Cu [Fm-3m, no. 225], randomly located oxygen interstitial defects (O_i), 2.9 for every 100 atomic sites of the perfect crystal
functional: PBEsol
typical nearest-neighbour O–O separation: 4.28 angstrom
typical nearest-neighbor distance from O to Cu: 1.95 angstrom
typical nearest-neighbour Cu–Cu separation: 2.46 angstrom